Relaxed structures from a DFT study of a Si vacancy near the interface of HfO2 on Si(001)

They can include metastable forms and reference structures, such as a clean host or a free molecule. Learned potentials proposed many of the starting structures, and made any amorphous part.

A periodic cell (H4Hf39O90Si103, charge +2), relaxed in HSE06:
236
Lattice="10.8885 0 0 0 10.8885 0 -0.3885 -0.5417 31.6355" pbc="T T T"
O 1.5 9.511 0.146
O 6.653 9.775 0.236
O 1.187 4.191 0.438
Si 7.686 8.5 0.447
Si 0.266 10.556 0.371
Si 5.599 0.084 0.622
Si 2.43 3.138 0.606
Si 0 5.28 0.699
Si 2.554 8.39 0.691
Si 5.988 5.045 0.805
Si 7.691 3.397 1.039
Si 1.235 1.407 1.725
Si 9.402 9.554 1.748
Si 4.082 4.164 1.933
Si 1.264 6.834 1.932
Si 4.042 9.681 1.905
Si 6.794 6.915 2.005
Si 6.748 1.52 2.053
Si 9.416 4.389 2.303
Si -0.004 8.376 3.059
Si 8.137 0.043 3.22
Si 2.588 0.105 3.187
Si 10.767 2.701 3.233
Si 5.308 8.228 3.239
Si 2.695 5.518 3.263
Si 5.325 2.798 3.375
Si 8.152 5.921 3.713
Si 1.328 4.043 4.518
Si 6.756 9.515 4.534
Si 3.958 1.379 4.639
Si 9.447 1.359 4.628
Si 3.991 6.863 4.642
Si 1.254 9.597 4.6
Si 6.718 4.217 4.678
Si 8.063 7.901 5.693
Si 5.355 -0.042 5.928
Si 8.032 2.712 5.933
Si 2.588 8.188 5.938
Si 10.741 -0.032 5.976
Si 2.59 2.695 6.017
Si 5.271 5.448 6.021
Si 0.072 5.219 6.092
Si 9.38 9.342 7.17
Si 1.21 1.324 7.322
Si 6.676 1.33 7.293
Si 9.376 4.036 7.31
Si 1.243 6.817 7.313
Si 6.696 6.79 7.275
Si 3.968 9.519 7.285
Si 3.941 4.048 7.357
Si 8.021 -0.126 8.577
Si 2.599 -0.029 8.637
Si 8.041 5.434 8.636
Si 5.315 8.146 8.627
Si 5.318 2.67 8.681
Si 10.763 2.679 8.675
Si 2.574 5.391 8.701
Si 10.721 8.114 8.663
Si 3.915 1.318 10.019
Si 9.37 1.284 9.954
Si 6.689 4.069 9.979
Si 9.379 6.747 10.035
Si 3.969 6.78 10.008
Si 1.232 9.494 9.972
Si 6.633 9.487 10.011
Si 1.194 4.04 10.055
Si -0.116 -0.026 11.316
Si 8.036 2.698 11.309
Si 2.579 8.136 11.34
Si 5.248 -0.051 11.374
Si 2.56 2.661 11.397
Si 5.315 5.381 11.358
Si 10.729 5.396 11.414
Si 7.957 8.078 11.353
Si 6.591 1.413 12.611
Si 9.363 9.482 12.567
Si 3.949 4.022 12.709
Si 1.258 6.756 12.709
Si 1.196 1.305 12.774
Si 9.37 4.018 12.767
Si 6.627 6.715 12.786
Si 3.89 9.467 12.767
Si 7.987 0.022 13.788
Si 10.694 8.131 13.93
Si -0.127 2.698 14.148
Si 5.276 2.678 14.11
Si 2.649 5.393 14.073
Si 5.214 8.059 14.118
Si 2.542 -0.055 14.166
Si 7.991 5.335 14.169
Si 6.669 9.575 15.124
Si 9.233 1.297 15.275
Si 9.457 6.747 15.366
Si 1.113 9.397 15.402
Si 3.954 1.288 15.528
Si 1.304 4.072 15.481
Si 6.588 4.005 15.581
Si 3.915 6.7 15.609
Si 8.091 8.315 16.402
Si 10.307 10.568 16.528
Si 1.969 7.588 16.617
Si 5.53 -0.036 16.719
Si 0.317 5.842 16.674
Si 7.668 2.267 16.751
Si 2.893 2.939 16.859
Si 5.125 5.179 17.074
O 9.162 9.452 17.16
O 6.619 1.085 17.274
O 6.954 7.638 17.296
O 4.011 3.996 17.519
H 8.365 2.802 17.943
O 4.966 9.884 17.929
O 10.555 0.397 17.985
H 2.158 8.016 18.019
O 2.322 2.293 18.243
O -0.062 5.389 18.172
O 5.706 5.735 18.497
Hf 5.94 7.976 19.008
Hf 9.19 10.204 19.27
Hf 0.959 1.371 19.422
O 7.681 8.955 19.384
O 3.866 7.864 19.541
O 1.629 10.269 19.504
Hf 3.632 9.971 19.677
O 10.536 2.81 19.752
O 8.539 6.126 19.828
O 8.04 0.859 19.858
O 4.282 1.033 19.93
Hf 10.069 4.829 19.917
O 5.924 2.986 20.01
Hf 3.9 3.143 20.187
O 10.07 8.721 20.268
Hf 6.784 4.93 20.422
O 2.434 4.532 20.461
O 8.46 3.749 20.604
O 5.441 9.695 20.587
O 10.447 0.353 20.742
O 6.478 7.103 20.718
Hf 6.202 0.862 20.75
O 2.045 1.952 21.031
O 4.765 5.03 21.024
Hf 3.28 6.582 21.097
Hf 8.346 7.819 21.141
Hf 9.162 1.987 21.334
Hf 0.802 9.544 21.435
O 0.284 5.246 21.506
O 1.46 7.613 21.553
O 2.886 10.052 21.601
O 7.555 9.868 21.875
O 7.268 1.913 22.15
O 4.005 2.85 22.217
Hf 1.598 3.779 22.246
O 4.361 7.637 22.284
O 9.075 6.319 22.401
O -0.278 2.787 22.528
O 6.845 4.917 22.469
O 5.202 0.441 22.618
Hf 3.16 0.853 22.692
Hf 5.645 9.066 22.709
O 10.108 8.699 22.805
O 2.982 5.403 22.902
Hf 0.094 6.731 22.966
Hf 4.966 4.497 23.192
O 7.36 7.939 23.234
O 0.996 -0.312 23.255
O 9.166 0.737 23.381
O 1.978 2.216 23.635
Hf 8.56 9.725 23.684
O 0.799 5.01 24.027
Hf 7.766 5.986 23.993
Hf 0.153 1.445 24.054
Hf 6.733 1.476 24.057
O 1.566 7.681 24.324
O 3.249 -0.285 24.442
O 5.957 3.235 24.388
O 6.601 10.342 24.431
O 5.66 5.963 24.488
O 4.921 8.537 24.712
O 9.865 6.623 24.819
Hf 2.551 5.941 24.904
O 3.605 4.193 25.051
O 8.482 4.394 25.187
Hf 1.591 9.556 25.172
O 0.176 2.819 25.516
O 5.069 1.326 25.556
O 7.935 1.5 25.742
Hf 10.441 4.76 25.735
O 8.794 9.574 25.678
O 0.692 0.378 25.771
Hf 4.772 10.247 25.798
O 7.573 6.986 25.855
Hf 5.594 7.21 26.08
Hf 4.313 2.969 26.381
O 1.344 5.565 26.503
O 3.584 6.747 26.486
Hf 9.343 7.73 26.535
O 0.275 8.7 26.705
O 3.032 9.387 26.671
Hf 7.719 3.291 26.819
O 5.85 4.176 26.903
O 6.145 9.158 27.016
Hf 7.969 -0.119 27.251
Hf 0.424 1.8 27.327
O 2.444 2.667 27.336
O 9.706 3.354 27.339
O 9.853 5.957 27.5
O 9.782 0.447 27.845
O 4.4 0.313 27.898
O 7.071 1.718 27.996
Hf 2.198 6.55 28.065
O 5.971 6.733 28.147
O 8.84 8.854 28.194
O 1.381 0.153 28.523
Hf -0.145 9.669 28.64
Hf 3.025 9.838 28.592
O 7.76 4.339 28.718
O 4.664 2.948 28.788
O 3.583 5.272 28.762
Hf 5.767 4.866 28.897
O 1.609 8.358 28.921
Hf 9.989 4.571 29.012
O 6.929 -0.435 29.101
O 0.451 2.917 29.085
Hf 6.369 8.505 29.114
Hf 5.575 1.137 29.209
Hf 2.425 3.571 29.157
O 1.104 5.289 29.183
O 4.458 8.752 29.46
O 10.194 10.184 30.527
O 7.438 7.487 30.557
O 2.697 2.453 30.783
O 4.801 0.374 30.933
O 5.501 4.869 30.874
O 9.742 5.043 30.959
H 2.759 7.088 31.197
H 7.837 2.558 31.303

A periodic cell (H4Hf39O90Si103, charge +2), relaxed in HSE06:
236
Lattice="10.8885 0 0 0 10.8885 0 -0.3885 -0.5417 31.6355" pbc="T T T"
O 1.482 9.519 0.148
O 6.624 9.771 0.117
Si 7.727 8.558 0.409
Si 0.256 10.588 0.356
O 1.139 4.108 0.495
Si 5.593 0.076 0.583
Si 2.447 3.13 0.623
Si 2.546 8.377 0.631
Si 0.013 5.26 0.732
Si 6.082 5.095 0.874
Si 7.74 3.435 1.169
Si 1.26 1.389 1.732
Si 9.459 9.59 1.671
Si 4.114 4.193 1.922
Si 1.279 6.86 1.882
Si 4.05 9.648 1.869
Si 6.769 1.487 2.034
Si 6.964 6.98 2.057
Si 9.415 4.458 2.481
Si 10.609 8.098 3.083
Si 2.51 -0.034 3.187
Si 8.153 -0.003 3.189
Si 2.678 5.515 3.229
Si 5.357 8.227 3.224
Si 5.197 2.636 3.304
Si 10.797 2.701 3.252
Si 8.802 6.598 3.652
Si 1.356 4.034 4.523
Si 1.122 9.423 4.504
Si 6.76 9.522 4.548
Si 3.859 1.242 4.63
Si 9.48 1.297 4.596
Si 3.992 6.857 4.587
Si 6.459 3.819 4.828
Si 8.06 7.912 5.724
Si 5.343 -0.064 5.928
Si 10.765 -0.1 5.938
Si 8.097 2.623 5.948
Si 2.563 8.158 5.89
Si 2.601 2.662 6.003
Si 5.301 5.471 5.965
Si 0.077 5.203 6.079
Si 9.386 9.335 7.175
Si 1.208 1.286 7.292
Si 6.662 1.286 7.31
Si 3.976 4.011 7.322
Si 9.38 4.03 7.3
Si 1.255 6.792 7.301
Si 6.709 6.773 7.274
Si 3.943 9.482 7.259
Si 2.6 -0.05 8.622
Si 8.042 5.413 8.636
Si 5.298 8.113 8.608
Si 8.034 10.734 8.586
Si 10.763 2.646 8.653
Si 5.335 2.659 8.683
Si 2.595 5.365 8.673
Si 10.735 8.098 8.653
Si 3.918 1.297 10.005
Si 9.37 1.269 9.954
Si 1.208 4.006 10.025
Si 6.697 4.055 9.986
Si 9.392 6.731 10.023
Si 3.967 6.756 10.003
Si 1.238 9.478 9.966
Si 6.622 9.457 9.996
Si -0.111 -0.042 11.311
Si 8.044 2.683 11.312
Si 2.582 8.118 11.335
Si 7.96 8.058 11.339
Si 5.253 -0.069 11.363
Si 2.567 2.64 11.386
Si 5.318 5.367 11.358
Si 10.745 5.374 11.392
Si 6.595 1.395 12.606
Si 9.363 9.466 12.557
Si 3.95 4.005 12.703
Si 1.261 6.74 12.7
Si 1.202 1.289 12.768
Si 9.383 4.006 12.759
Si 6.634 6.701 12.781
Si 3.895 9.451 12.759
Si 7.992 0.006 13.784
Si 10.695 8.116 13.922
Si -0.118 2.687 14.142
Si 5.28 2.665 14.104
Si 2.652 5.381 14.067
Si 5.223 8.049 14.114
Si 2.548 -0.069 14.161
Si 8.002 5.326 14.162
Si 6.674 9.564 15.124
Si 9.241 1.285 15.267
Si 9.46 6.74 15.367
Si 1.114 9.386 15.396
Si 3.959 1.279 15.523
Si 1.308 4.065 15.477
Si 6.593 3.998 15.573
Si 3.92 6.689 15.6
Si 8.098 8.311 16.408
Si 10.313 10.563 16.531
Si 1.975 7.578 16.611
Si 5.537 -0.04 16.717
Si 7.678 2.261 16.741
Si 0.32 5.834 16.674
Si 2.897 2.933 16.852
Si 5.13 5.176 17.072
O 9.168 9.449 17.162
O 6.63 1.08 17.266
O 6.96 7.638 17.304
O 4.016 3.991 17.505
H 8.379 2.796 17.931
O 4.972 9.887 17.93
O 10.56 0.398 17.984
H 2.171 8.006 18.012
O 2.316 2.289 18.229
O -0.059 5.389 18.173
O 5.704 5.736 18.495
Hf 5.942 7.985 19.013
Hf 9.192 10.218 19.275
Hf 0.963 1.384 19.428
O 7.681 8.969 19.388
O 3.87 7.878 19.544
O 1.634 10.282 19.507
Hf 3.638 9.987 19.683
O 10.537 2.821 19.754
O 8.547 6.137 19.836
O 8.046 0.874 19.867
O 4.295 1.047 19.932
Hf 10.075 4.84 19.926
O 5.934 3.002 20.023
Hf 3.912 3.158 20.209
O 10.069 8.736 20.276
Hf 6.791 4.939 20.437
O 2.444 4.548 20.468
O 8.469 3.763 20.622
O 5.445 9.705 20.593
O 10.452 0.367 20.744
O 6.482 7.11 20.718
Hf 6.211 0.866 20.766
O 2.056 1.971 21.033
O 4.772 5.047 21.037
Hf 3.284 6.6 21.105
Hf 8.347 7.833 21.146
Hf 9.167 1.997 21.348
Hf 0.807 9.563 21.441
O 0.291 5.265 21.512
O 1.465 7.631 21.556
O 2.893 10.066 21.604
O 7.553 9.895 21.88
O 7.27 1.928 22.168
O 4.015 2.867 22.233
Hf 1.605 3.801 22.255
O 4.369 7.654 22.291
O 9.079 6.342 22.408
O -0.268 2.809 22.529
O 6.851 4.929 22.486
O 5.2 0.454 22.624
Hf 3.159 0.865 22.702
Hf 5.645 9.086 22.724
O 10.118 8.724 22.815
O 2.985 5.428 22.91
Hf 0.099 6.752 22.974
Hf 4.966 4.528 23.206
O 7.365 7.962 23.234
O 1.012 -0.281 23.252
O 9.186 0.754 23.375
O 1.986 2.24 23.641
Hf 8.565 9.75 23.688
O 0.805 5.037 24.038
Hf 7.771 6.011 24.006
Hf 0.161 1.472 24.061
Hf 6.723 1.503 24.075
O 1.575 7.705 24.323
O 3.261 -0.274 24.443
O 5.94 3.263 24.427
O 6.606 10.367 24.439
O 5.67 5.986 24.502
O 4.933 8.55 24.727
O 9.871 6.648 24.827
Hf 2.552 5.973 24.919
O 3.606 4.226 25.049
O 8.487 4.422 25.2
Hf 1.595 9.579 25.176
O 0.182 2.851 25.521
O 5.066 1.341 25.558
O 7.939 1.534 25.741
O 8.794 9.601 25.68
O 0.706 0.408 25.769
Hf 10.447 4.792 25.75
Hf 4.778 10.262 25.808
O 7.582 7.013 25.864
Hf 5.605 7.227 26.107
Hf 4.338 3.008 26.367
O 1.35 5.597 26.522
O 3.591 6.765 26.504
Hf 9.352 7.759 26.546
O 0.281 8.729 26.687
O 3.036 9.41 26.674
Hf 7.726 3.324 26.835
O 5.857 4.215 26.932
O 6.145 9.175 27.033
Hf 7.977 -0.094 27.255
Hf 0.442 1.833 27.328
O 2.474 2.71 27.337
O 9.715 3.389 27.349
O 9.856 5.987 27.517
O 9.788 0.492 27.83
O 4.406 0.341 27.897
O 7.069 1.743 27.992
Hf 2.21 6.58 28.09
O 5.982 6.756 28.173
O 8.857 8.899 28.193
O 1.396 0.198 28.501
Hf -0.135 9.715 28.632
Hf 3.027 9.87 28.593
O 7.77 4.356 28.739
O 4.684 2.986 28.834
O 3.598 5.31 28.805
Hf 5.783 4.895 28.944
O 1.604 8.396 28.913
Hf 9.999 4.591 29.03
O 6.935 -0.405 29.106
O 0.469 2.949 29.082
Hf 6.362 8.537 29.144
Hf 5.575 1.163 29.208
Hf 2.443 3.601 29.164
O 1.11 5.321 29.205
O 4.44 8.761 29.451
O 7.481 7.496 30.533
O 10.244 10.266 30.493
O 2.693 2.483 30.789
O 4.773 0.394 30.919
O 5.575 4.911 30.94
O 9.732 4.981 30.997
H 2.772 7.144 31.108
H 7.997 2.618 31.481

A periodic cell (H4Hf39O90Si103, charge +1, net moment 1 μB), relaxed in HSE06:
236
Lattice="10.8885 0 0 0 10.8885 0 -0.3885 -0.5417 31.6355" pbc="T T T"
O 1.46 9.487 0.144
O 6.634 9.743 0.138
O 1.19 4.185 0.422
Si 0.232 10.544 0.394
Si 7.709 8.499 0.452
Si 5.589 0.048 0.596
Si 2.429 3.13 0.611
Si 0.021 5.288 0.721
Si 2.521 8.37 0.694
Si 5.987 5.041 0.82
Si 7.693 3.392 1.051
Si 1.243 1.392 1.721
Si 9.436 9.53 1.738
Si 4.078 4.156 1.935
Si 4.03 9.666 1.887
Si 6.748 1.492 2.028
Si 1.247 6.862 1.953
Si 6.797 6.911 2.003
Si 9.423 4.389 2.314
Si 8.143 0.012 3.19
Si 2.595 0.095 3.192
Si 10.771 2.687 3.229
Si 2.68 5.515 3.247
Si 5.298 8.216 3.228
Si 10.727 8.217 3.205
Si 5.322 2.772 3.357
Si 8.141 5.917 3.73
Si 1.333 4.031 4.511
Si 6.759 9.496 4.519
Si 1.227 9.566 4.527
Si 9.442 1.337 4.611
Si 3.967 1.362 4.628
Si 3.98 6.849 4.635
Si 6.707 4.197 4.653
Si 8.061 7.85 5.658
Si 5.365 -0.056 5.919
Si 10.75 -0.06 5.943
Si 8.027 2.697 5.913
Si 2.573 8.197 5.907
Si 2.597 2.679 6.008
Si 5.264 5.427 6.007
Si 0.082 5.214 6.081
Si 9.377 9.318 7.136
Si 1.203 1.308 7.3
Si 6.683 1.316 7.286
Si 9.371 4.031 7.287
Si 1.253 6.815 7.299
Si 6.686 6.779 7.259
Si 3.963 9.507 7.266
Si 3.938 4.038 7.352
Si 8.029 -0.146 8.558
Si 2.597 -0.038 8.62
Si 8.035 5.425 8.619
Si 5.309 8.132 8.613
Si 10.72 8.106 8.644
Si 5.321 2.659 8.67
Si 10.761 2.672 8.653
Si 2.574 5.386 8.691
Si 9.372 1.272 9.938
Si 3.915 1.308 10.007
Si 1.191 4.031 10.041
Si 6.691 4.059 9.97
Si 9.379 6.738 10.018
Si 3.968 6.771 10.002
Si 1.232 9.485 9.958
Si 6.633 9.475 9.995
Si -0.113 -0.033 11.305
Si 8.04 2.688 11.298
Si 2.578 8.129 11.332
Si 7.959 8.069 11.339
Si 5.251 -0.06 11.361
Si 2.561 2.654 11.383
Si 5.319 5.374 11.35
Si 10.728 5.388 11.402
Si 6.595 1.404 12.603
Si 9.364 9.475 12.556
Si 3.95 4.015 12.7
Si 1.257 6.75 12.701
Si 1.2 1.298 12.765
Si 9.372 4.011 12.759
Si 6.632 6.708 12.778
Si 3.893 9.46 12.758
Si 7.991 0.014 13.782
Si 10.695 8.127 13.924
Si -0.122 2.693 14.141
Si 5.279 2.673 14.102
Si 2.65 5.388 14.066
Si 5.22 8.055 14.112
Si 2.546 -0.059 14.16
Si 7.995 5.331 14.164
Si 6.674 9.569 15.124
Si 9.239 1.29 15.27
Si 9.461 6.743 15.364
Si 1.116 9.393 15.398
Si 3.959 1.284 15.524
Si 1.308 4.069 15.478
Si 6.591 4.002 15.576
Si 3.919 6.694 15.602
Si 8.101 8.315 16.404
Si 10.315 10.568 16.531
Si 1.975 7.584 16.613
Si 5.537 -0.037 16.718
Si 7.675 2.264 16.743
Si 0.321 5.839 16.675
Si 2.899 2.937 16.854
Si 5.129 5.178 17.073
O 9.17 9.453 17.167
O 6.628 1.084 17.274
O 6.968 7.641 17.308
O 4.015 3.994 17.519
H 8.373 2.799 17.935
O 4.977 9.887 17.936
O 10.565 0.397 17.99
H 2.168 8.01 18.016
O 2.32 2.291 18.236
O -0.056 5.394 18.177
O 5.708 5.737 18.497
Hf 5.948 7.984 19.01
Hf 9.199 10.213 19.277
Hf 0.969 1.38 19.429
O 7.687 8.966 19.394
O 1.641 10.279 19.515
O 3.876 7.877 19.552
Hf 3.646 9.985 19.687
O 10.545 2.82 19.758
O 8.553 6.136 19.843
O 8.052 0.869 19.866
O 4.298 1.046 19.932
Hf 10.083 4.84 19.928
O 5.937 2.998 20.028
Hf 3.912 3.156 20.208
O 10.074 8.734 20.286
Hf 6.795 4.94 20.435
O 2.447 4.547 20.472
O 8.474 3.76 20.617
O 5.451 9.707 20.6
O 10.457 0.364 20.748
O 6.486 7.109 20.717
Hf 6.215 0.87 20.764
O 2.058 1.966 21.037
O 4.777 5.044 21.037
Hf 3.295 6.599 21.113
Hf 8.348 7.831 21.153
Hf 9.175 1.996 21.346
Hf 0.815 9.561 21.45
O 0.296 5.262 21.518
O 1.474 7.629 21.563
O 2.902 10.065 21.611
O 7.563 9.888 21.886
O 7.283 1.921 22.163
O 4.011 2.869 22.233
Hf 1.612 3.797 22.261
O 4.378 7.653 22.298
O 9.089 6.343 22.415
O -0.264 2.803 22.534
O 6.859 4.939 22.48
O 5.208 0.459 22.627
Hf 3.165 0.863 22.712
Hf 5.653 9.09 22.733
O 10.131 8.723 22.828
O 2.995 5.421 22.917
Hf 0.109 6.748 22.983
Hf 4.98 4.52 23.211
O 7.37 7.957 23.238
O 1.022 -0.282 23.256
O 9.186 0.749 23.388
O 1.99 2.238 23.648
Hf 8.572 9.741 23.698
O 0.814 5.029 24.041
Hf 7.781 6.004 24.012
Hf 0.166 1.465 24.069
Hf 6.743 1.494 24.074
O 1.586 7.699 24.332
O 5.973 3.254 24.389
O 6.611 10.358 24.438
O 3.267 -0.267 24.457
O 5.678 5.983 24.506
O 4.934 8.556 24.734
O 9.88 6.64 24.832
Hf 2.568 5.961 24.925
O 3.624 4.214 25.072
O 8.496 4.414 25.202
Hf 1.603 9.57 25.196
O 0.188 2.841 25.527
O 5.082 1.348 25.574
O 8.801 9.593 25.689
O 0.704 0.398 25.776
O 7.946 1.517 25.751
Hf 10.454 4.782 25.757
Hf 4.783 10.266 25.825
O 7.592 7.012 25.862
Hf 5.616 7.234 26.108
Hf 4.325 2.987 26.411
O 1.36 5.594 26.52
O 3.602 6.771 26.501
Hf 9.364 7.754 26.555
O 0.29 8.719 26.696
O 3.04 9.415 26.692
Hf 7.735 3.305 26.84
O 5.87 4.194 26.913
O 6.159 9.177 27.035
Hf 7.978 -0.111 27.272
Hf 0.435 1.82 27.342
O 2.454 2.689 27.35
O 9.723 3.377 27.35
O 9.864 5.978 27.515
O 4.418 0.326 27.91
O 9.791 0.472 27.851
O 7.085 1.728 28.009
Hf 2.222 6.576 28.089
O 5.998 6.754 28.168
O 8.86 8.881 28.205
O 1.393 0.184 28.525
Hf 3.037 9.863 28.622
O 7.776 4.35 28.73
Hf -0.133 9.702 28.673
O 4.677 2.962 28.784
O 3.602 5.287 28.771
Hf 5.786 4.885 28.916
O 1.61 8.388 28.921
Hf 10.004 4.592 29.037
O 6.935 -0.422 29.118
O 0.462 2.939 29.095
Hf 5.585 1.153 29.227
Hf 2.434 3.59 29.178
O 1.119 5.312 29.192
Hf 6.374 8.517 29.174
O 4.442 8.72 29.442
O 10.216 10.23 30.525
O 7.469 7.463 30.559
O 2.708 2.458 30.783
O 4.769 0.339 30.903
O 5.511 4.857 30.88
O 9.76 5.05 30.972
H 2.754 7.112 31.184
H 7.833 2.573 31.306

A periodic cell (H4Hf39O90Si103, charge +1, net moment 1 μB), relaxed in HSE06:
236
Lattice="10.8885 0 0 0 10.8885 0 -0.3885 -0.5417 31.6355" pbc="T T T"
O 6.5 9.546 0.076
O 1.396 9.392 0.174
O 1.21 4.165 0.382
Si 0.225 10.519 0.384
Si 7.698 8.414 0.454
Si 5.391 10.713 0.473
Si 2.436 3.104 0.595
Si 10.876 5.202 0.695
Si 2.397 8.237 0.744
Si 5.991 5.067 0.849
Si 7.538 3.247 0.852
Si 1.281 1.326 1.692
Si 9.369 9.553 1.705
Si 6.553 1.388 1.857
Si 4.033 4.194 1.924
Si 3.965 9.49 1.915
Si 1.091 6.79 2.022
Si 9.361 4.088 2.075
Si 6.955 6.818 2.136
Si 8.034 0.041 3.105
Si 2.579 0.026 3.182
Si 10.763 2.575 3.155
Si 10.601 8.239 3.22
Si 5.261 2.739 3.283
Si 2.578 5.472 3.267
Si 5.321 8.104 3.26
Si 8.393 5.536 3.69
Si 1.149 4.043 4.497
Si 1.155 9.558 4.518
Si 6.643 9.586 4.483
Si 9.348 1.332 4.56
Si 3.872 1.392 4.595
Si 6.69 4.108 4.613
Si 3.897 6.822 4.629
Si 10.409 5.402 5.617
Si 5.232 -0.013 5.926
Si 10.697 -0.006 5.912
Si 2.486 2.736 5.948
Si 7.955 2.654 5.934
Si 5.239 5.413 5.936
Si 2.458 8.162 5.894
Si 7.825 8.346 6.05
Si 0.982 6.757 7.101
Si 9.311 4.056 7.217
Si 3.85 9.498 7.242
Si 6.578 1.325 7.296
Si 1.145 1.355 7.277
Si 3.859 4.073 7.298
Si 6.606 6.772 7.267
Si 9.368 9.532 7.305
Si 2.516 -0.015 8.6
Si 10.68 2.728 8.606
Si 2.409 5.437 8.555
Si 7.988 5.423 8.597
Si 10.668 8.107 8.626
Si 5.211 8.161 8.609
Si 7.925 -0.026 8.662
Si 5.222 2.701 8.651
Si 6.612 4.091 9.95
Si 3.836 6.772 9.936
Si 1.172 9.497 9.943
Si 3.847 1.324 9.99
Si 9.327 1.366 9.966
Si 1.133 4.059 9.995
Si 9.311 6.757 10.001
Si 6.558 9.483 10.004
Si 10.713 -0.007 11.289
Si 7.975 2.755 11.309
Si 5.224 5.407 11.309
Si 7.9 8.084 11.335
Si 2.523 8.156 11.319
Si 5.187 -0.031 11.359
Si 2.496 2.684 11.355
Si 10.682 5.413 11.377
Si 9.311 9.498 12.547
Si 6.548 1.432 12.594
Si 1.148 1.324 12.748
Si 3.891 4.035 12.68
Si 1.206 6.773 12.687
Si 9.325 4.06 12.759
Si 6.557 6.729 12.754
Si 3.84 9.483 12.753
Si 7.952 0.046 13.777
Si 10.651 8.152 13.915
Si -0.165 2.724 14.13
Si 5.232 2.703 14.088
Si 2.608 5.414 14.054
Si 5.175 8.085 14.108
Si 2.498 -0.029 14.15
Si 7.943 5.375 14.153
Si 6.643 9.594 15.116
Si 9.21 1.317 15.269
Si 9.424 6.772 15.363
Si 1.077 9.417 15.389
Si 3.927 1.307 15.513
Si 1.276 4.091 15.471
Si 6.554 4.03 15.56
Si 3.883 6.716 15.597
Si 8.078 8.352 16.402
Si 10.292 10.598 16.536
Si 1.94 7.608 16.609
Si 5.515 -0.007 16.711
Si 7.645 2.299 16.733
Si 0.29 5.857 16.673
Si 2.879 2.962 16.848
Si 5.11 5.206 17.072
O 9.143 9.488 17.168
O 6.597 1.121 17.266
O 6.945 7.671 17.299
O 3.999 4.016 17.513
H 8.339 2.84 17.926
O 4.971 9.918 17.933
O 10.568 0.407 17.999
H 2.143 8.035 18.011
O 2.314 2.307 18.229
O -0.063 5.399 18.177
O 5.704 5.755 18.493
Hf 5.969 7.996 19.026
Hf 9.213 10.223 19.298
Hf 0.989 1.389 19.44
O 7.719 8.957 19.394
O 1.67 10.298 19.522
O 3.902 7.907 19.554
Hf 3.676 10.009 19.692
O 10.562 2.824 19.774
O 8.575 6.128 19.848
O 8.073 0.885 19.889
O 4.319 1.074 19.94
Hf 10.111 4.841 19.946
O 5.967 3.01 20.05
Hf 3.933 3.178 20.208
O 10.106 8.744 20.296
O 2.482 4.572 20.471
Hf 6.835 4.948 20.453
O 5.495 9.736 20.601
O 8.507 3.765 20.653
O 6.518 7.112 20.726
O 10.483 0.371 20.764
Hf 6.235 0.913 20.778
O 2.082 1.984 21.042
O 4.813 5.067 21.042
Hf 3.324 6.628 21.116
Hf 8.383 7.838 21.166
Hf 9.213 2 21.379
O 0.339 5.26 21.53
Hf 0.847 9.576 21.465
O 1.509 7.642 21.559
O 2.935 10.07 21.615
O 7.641 9.855 21.881
O 7.321 1.925 22.203
O 4.02 2.906 22.23
Hf 1.666 3.81 22.279
O 4.426 7.668 22.31
O 9.14 6.342 22.419
O 6.898 4.926 22.502
O 5.24 0.47 22.632
O -0.215 2.811 22.561
Hf 3.197 0.855 22.726
Hf 5.714 9.1 22.74
O 10.193 8.725 22.841
O 3.016 5.48 22.901
Hf 0.158 6.754 22.984
Hf 4.991 4.569 23.188
O 7.421 7.94 23.245
O 1.084 -0.246 23.261
O 9.242 0.752 23.413
O 2.051 2.247 23.672
Hf 8.63 9.74 23.716
Hf 7.852 5.993 24.031
Hf 0.222 1.478 24.093
Hf 6.788 1.475 24.117
O 0.871 5.044 24.062
O 1.632 7.744 24.333
O 5.859 3.209 24.408
O 6.693 10.344 24.394
O 3.337 -0.278 24.475
O 5.769 5.954 24.546
O 9.945 6.629 24.841
O 5.009 8.552 24.763
Hf 2.6 6.032 24.942
O 3.639 4.287 24.976
O 8.543 4.396 25.262
Hf 1.688 9.589 25.253
O 5.175 1.269 25.59
O 0.295 2.854 25.564
O 8.869 9.595 25.711
O 0.78 0.408 25.792
O 7.981 1.509 25.79
Hf 10.529 4.787 25.782
O 7.683 7.031 25.853
Hf 4.819 10.228 25.893
Hf 5.712 7.223 26.127
Hf 4.424 3.012 26.188
O 3.69 6.791 26.503
O 1.436 5.658 26.556
Hf 9.448 7.758 26.568
O 0.372 8.723 26.721
O 3.093 9.479 26.781
Hf 7.828 3.26 26.93
O 5.901 4.049 27.006
O 6.255 9.161 27.065
Hf 8.059 -0.164 27.348
Hf 0.541 1.808 27.372
O 2.683 2.697 27.355
O 9.82 3.362 27.39
O 9.936 5.974 27.526
O 9.886 0.48 27.854
O 4.548 0.317 27.971
O 7.18 1.652 28.09
Hf 2.394 6.625 28.142
O 6.162 6.675 28.14
O 8.961 8.883 28.218
O 1.493 0.198 28.546
Hf -0.01 9.701 28.674
O 7.862 4.302 28.776
O 3.751 5.265 28.764
Hf 3.179 9.907 28.796
Hf 10.172 4.606 29.035
Hf 5.892 4.841 29.018
O 1.695 8.428 28.981
O 0.628 2.961 29.073
O 4.875 2.954 29.206
Hf 2.617 3.575 29.184
O 1.271 5.331 29.206
Hf 6.407 8.426 29.188
O 6.999 10.374 29.221
Hf 5.692 1.116 29.32
O 4.43 8.427 29.268
O 10.265 10.243 30.509
O 7.54 7.397 30.569
O 4.479 -0.061 30.688
O 2.74 2.393 30.793
O 9.805 5.065 30.935
H 7.519 2.426 31.046
O 5.568 5.098 30.973
H 2.633 6.953 31.252
